Computed values

YAg contact on GaAs (001) | r2SCAN meta-GGA | interface energy per unit area -1.28 J/m^2